First-principles data

clean InN(10-10) surface, neutral Sb atom on N's site, 1.61 nm² cell
functional: r2SCAN+rVV10
remark: this method missed its lab check; includes a rearrangement of the surface
segregation energy from the sixth atomic layer to the third atomic layer (negative if favourable): -0.52 eV